compound; symmetry; system; functional; remark; harmonic mean of the directional hole effective masses [m_0]
Pb3Ge5Se2Te6; Cm; +1% strain along [100], no Poisson relaxation; DFT-r2SCAN; doubtful; 0.295